Calculated properties

compound	space group	system	functional	result
Co3Ge2Pd2Si3	Cmmm	at 8 GPa	PBEsol	longest Ge–neighbour distance in the first coordination sphere 2.706 Å; ΔV/V_0 -8.756 %
Cr2Ge6Ti	C222	-1.5% biaxial strain in the (001) plane	PBE	longest Ge–neighbour distance in the first coordination sphere 2.750 Å; out-of-plane strain normal to (001) 0.670 %
GeSi	Pmm2	+1.6% biaxial strain in the (001) plane	PBE	longest Ge–neighbour distance in the first coordination sphere 2.497 Å; out-of-plane strain normal to (001) -1.142 %
C2GeSi3	Imm2	-1.5% biaxial strain in the (001) plane	PBEsol	longest Ge–neighbour distance in the first coordination sphere 2.375 Å; out-of-plane strain normal to (001) 1.136 %